According to GGA-PBEsol, tetragonal BaFe2TiO6 (space group #123) (remark: doubtful) has an atomic volume of 10.5 Å³ per atom.